Calculated properties

Within DFT (r2SCAN), rhombohedral B4CdHf3 (R-3m) is found to have a formation energy from the elements of -0.81 eV atom⁻¹.
trigonal BiHg2Te4Tl (P-3m1) was studied in r2SCAN+rVV10, where its formation energy from the elements equals -0.21 eV atom⁻¹.
Within hybrid DFT (HSE06), tetragonal ordered GaSb0.25As0.5P0.25 (I-42m) is found to have a formation energy from the elements of -0.39 eV atom⁻¹.
Within r2SCAN+rVV10, tetragonal CuSb2Sc (P4/nmm) is found to have a formation energy from the elements of -0.52 eV atom⁻¹.
tetragonal InPS4 (I-4) was studied in hybrid DFT (HSE06), where its formation energy from the elements equals -0.46 eV atom⁻¹.
Ba(BF4)2 (I4/m) was studied in r2SCAN+rVV10, where its formation energy from the elements equals -3.49 eV atom⁻¹.
Within DFT (r2SCAN), cubic ordered BaTa0.5Nb0.5O3 (Fm-3m) is found to have a formation energy from the elements of -3.14 eV atom⁻¹.
Within DFT (PBEsol), LuAu2In (Fm-3m) is found to have a formation energy from the elements of -0.69 eV atom⁻¹.
Within r2SCAN+rVV10, monoclinic calcium titanium silicate (C2/c) is found to have a formation energy from the elements of -3.38 eV atom⁻¹. In experiments on CaTiSiO5 (titanite, P21/c), the formation enthalpy is -2603 kJ/mol (298 K).
Within DFT (r2SCAN), rhombohedral F3InSn (R3m) is found to have a formation energy from the elements of -2.13 eV atom⁻¹.
triclinic ClO6TaTe2 (P-1) was studied in r2SCAN+rVV10, where its formation energy from the elements equals -1.80 eV atom⁻¹.
tetragonal CaGe2Pd2 (I4/mmm) was studied in DFT (r2SCAN), where its formation energy from the elements equals -0.74 eV atom⁻¹.
Within DFT (r2SCAN), hexagonal CoP2V (P63/mmc) is found to have a formation energy from the elements of -0.65 eV atom⁻¹.
Within DFT (r2SCAN), Ti2WGe2 (Pmc21) is found to have a formation energy from the elements of -0.39 eV atom⁻¹.
Within DFT (r2SCAN), Ba(ClO2)2 (Imm2) is found to have a formation energy from the elements of -0.82 eV atom⁻¹. As measured, Ba(ClO2)2 (phase not stated) has a formation enthalpy of -1.007 eV/atom (298 K).
tetragonal BiTeY (P4/nmm) was studied in optB86b-vdW, where its formation energy from the elements equals -1.06 eV atom⁻¹.
orthorhombic GaNaPt (Pnma) was studied in DFT (r2SCAN), where its formation energy from the elements equals -0.57 eV atom⁻¹.
Within DFT (r2SCAN), orthorhombic AlSiTi (Cmcm) is found to have a formation energy from the elements of -0.50 eV atom⁻¹.
PbSb2O6-type calcium metaantimonate was studied in DFT (r2SCAN), where its formation energy from the elements equals -2.07 eV atom⁻¹.
tetragonal AlCuLi2Sb2 (P-4m2) was studied in hybrid DFT (HSE06), where its formation energy from the elements equals -0.42 eV atom⁻¹.
orthorhombic InS4SiTl (I222) was studied in r2SCAN+rVV10, where its formation energy from the elements equals -0.72 eV atom⁻¹.
Within DFT (r2SCAN), orthorhombic CuLiPd (Cmmm) is found to have a formation energy from the elements of -0.25 eV atom⁻¹.
Within r2SCAN+D4, monoclinic Cl2F2Te (C2/c) is found to have a formation energy from the elements of -1.45 eV atom⁻¹.
Within DFT (r2SCAN), trigonal CoCu2O4Rh (P-3m1) is found to have a formation energy from the elements of -0.92 eV atom⁻¹.